Calculated properties

Task: estimate the r2SCAN meta-GGA result for Ga₃AlAs₃Sb (R3m, #160) (+2.4% shear strain between [0001] and [1-100]) (remark: without LO-TO splitting).
Answer: highest Γ-point phonon frequency 341 cm-1

Q: What does HISS give for the Rb-In-Pb-Sn compound Rb₂In₂PbSn (P4mm, #99) (+3.6% shear strain between [001] and [110]) (remark: doubtful)?
A: The N(E) within ~0.2 eV of EF is 0.161 states/eV per atom.

Q: What does r2SCAN+rVV10 give for BaSrTa₂O₆ (barium strontium tantalum oxide) (P4/mmm, #123)?
A: The N(E) within ~0.2 eV of EF is 0.240 states/eV per atom.

Q: What does r2SCAN+D3(BJ)-ATM give for Ba₂LaTaSe₆ (barium lanthanum tantalum selenide) (R3̄, #148)?
A: The minimum optical phonon frequency ω_min at the Γ point (imaginary modes negative) is 32.33 cm-1.

Q: What does PET-MAD-S 1.6 (machine-learned potential) give for the Zr-Zn-Cu-In compound ZrZnCuIn (F4̄3m, #216)?
A: The atomic volume is 17.0 A^3/atom.

Task: estimate the r2SCAN+rVV10 result for BaPd2Zn (R-3m).
Answer: E_f -0.58 eV/atom

Q: What does r2SCAN meta-GGA give for YFe2Si2 (I4/mmm) (remark: without LO-TO splitting)?
A: The highest Γ-point phonon frequency is 439 cm-1.

Task: estimate the GFN1-xTB (tight binding) result for W (Pm-3n) (-0.5% uniaxial strain along [110]) (remark: without LO-TO splitting).
Answer: highest Γ-point phonon frequency 378 cm-1

Q: What does r2SCAN meta-GGA give for the Ti-Ir-Au-Cu compound TiIrAuCu (Pmmm, #47)?
A: The N(E) within ~0.2 eV of EF is 0.902 states/eV per atom, the average band velocity magnitude at EF is 2.636 10⁵ m/s, the Drude plasma energy ħω_p averaged over directions is 3.947 eV and the ρ0λ averaged over transport directions is 10.79 10⁻¹⁶ Ω m².

Q: What does PET-OMat-S (machine-learned potential) give for the Zr-V-Mn compound Zr₂V₃Mn (R3̄m, #166)?
A: The Hill shear modulus is 40.78 GPa, the aggregate Young's modulus Y (VRH) is 111.5 GPa, the single-crystal elastic constant C11 is 191.2 GPa, the single-crystal elastic constant C12 is 95.60 GPa, the single-crystal elastic constant C13 is 118.8 GPa and the single-crystal elastic constant C33 is 224.5 GPa.

Q: What does r2SCAN meta-GGA give for Hg2SeTe (P3m1) (on the lattice of Cd2SeTe)?
A: The mean nearest-neighbour distance is 2.729 Å and the mean distance d_avg of the 4 nearest atoms from the Hg site is 2.751 Å.

Q: What does PBEsol on HSE06 bands + SOC give for LiHfPtIn (F-43m)?
A: The isotropically averaged electron mobility μe at 300 K is 36.18 cm2/V·s and the p-type carrier mobility at 300 K (orientational average) is 86.94 cm2/V·s.

Q: What does PET-OMAD-S+D3(BJ) (machine-learned potential) give for Cs₂TlCl₃ (cesium thallium chloride) (Immm, #71) (+1.5% biaxial strain in the (001) plane, other dimensions held)?
A: The minimum optical phonon frequency ω_min at the Γ point (imaginary modes negative) is -51.53 cm-1.

Task: estimate the PET-OMat-S+D3(BJ) (machine-learned potential) result for Ca₃SeO₆ (R3̄, #148).
Answer: single-crystal elastic constant C44 50.90 GPa, Poisson's ratio from the Hill-averaged bulk and shear moduli 0.290, aggregate compressional wave velocity VP 7.003 km s⁻¹, shear sound speed (polycrystalline) 3.809 km s⁻¹ and ΘD (elastic) 547.8 K

Q: What does r2SCAN+SOC give for BiSbGeO5 (Cm) (+1.6% uniaxial strain along [001])?
A: The atomic volume is 14.8 A^3/atom.

Q: What does HISS give for CaCu₄As₂ (calcium copper arsenide) (R3̄m, #166) (+6.75% shear strain between [0001] and [1-100])?
A: The N(E) within ~0.2 eV of EF is 0.073 states/eV per atom, the strain energy is 5.625 meV atom⁻¹ and the shear stress τ is 1.731 GPa.

Task: estimate the HSE06 hybrid DFT result for HfS (hafnium sulfide) (P6₃/mmc, #194).
Answer: atomic volume 16.8 A^3/atom

Task: estimate the DFT (PBEsol) result for Cs₂KMoBrF₅ (I4mm, #107) (+3% biaxial strain in the (001) plane) (remark: without LO-TO splitting).
Answer: highest Γ-point phonon frequency 471 cm-1

Task: estimate the DFT (PBEsol) result for the Rh-In compound RhIn₂ (Fm3̄m, #225) (remark: without LO-TO splitting).
Answer: highest Γ-point phonon frequency 168 cm-1

Q: What does DFT (PBEsol) give for BaSrBiBr (barium strontium bismuth bromide) (R3̄m, #166)?
A: The ΘD (elastic) is 137.7 K.

Task: estimate the r2SCAN meta-GGA result for YBiO2F2 (P-4m2).
Answer: calculated bandgap 2.61 eV

Task: estimate the r2SCAN meta-GGA result for Cu₂HgGeTe₂SSe (Cm, #8) (+1.2% uniaxial strain along [001]) (remark: without LO-TO splitting).
Answer: highest Γ-point phonon frequency 311 cm-1

Q: What does r2SCAN0+SOC give for MgHgZn₂Te₄ (magnesium mercury zinc telluride) (R3m, #160)?
A: The calculated bandgap is 1.85 eV.

Task: estimate the MACE-MPA-0 (machine-learned potential) result for SrPdH6 (R-3m).
Answer: compression modulus 41 GPa

Q: What does DFT (PBEsol) give for In₃AlN₂Sb₂ (Cm, #8)?
A: The calculated bandgap is 0.00 eV.

Task: estimate the TM result for Ba₂Sb (barium antimonide) (Fm3̄m, #225).
Answer: N(E) within ~0.2 eV of EF 0.860 states/eV per atom and average band velocity magnitude at EF 3.221 10⁵ m/s

Task: estimate the r2SCAN meta-GGA result for Mg2AlIn3O8 (R-3m) (remark: without LO-TO splitting).
Answer: highest Γ-point phonon frequency 640 cm-1

Q: What does HSE06 hybrid DFT give for InAsO₄ (I4₁/a, #88)?
A: The calculated density is 6.453 g/cm³, the mean nearest-neighbour distance is 1.778 Å, the lattice constant a is 4.816 Å, the c-axis lattice parameter is 11.26 Å and the mean distance d_avg of the 8 nearest atoms from the In site is 2.297 Å.

Task: estimate the PET-OMAD-S (machine-learned potential) result for RbCdAsBr3Cl3 (P1) (on the lattice of RbCdSbBr3Cl3).
Answer: minimum optical phonon frequency ω_min at the Γ point (imaginary modes negative) 27.05 cm-1

Task: estimate the r2SCAN+rVV10 result for Nb₂PdNiZn₂In₂ (P4̄m2, #115).
Answer: atomic volume 16.0 A^3/atom

Q: What does r2SCAN+rVV10 give for CoMn₃B₂ (cobalt manganese boride) (Fmm2, #42)?
A: The N(E) within ~0.2 eV of EF is 0.517 states/eV per atom, the spin polarisation in the vicinity of the Fermi level is -7.80 % and the maximum site-projected spin moment is 2.666 Bohr magnetons.

Task: estimate the r2SCAN meta-GGA result for Zn₅HgO₆ (zinc mercury oxide) (C2/m, #12) (remark: doubtful: the gap is so narrow that the bands may be inverted).
Answer: mh* (harmonic average over directions) 0.996 m0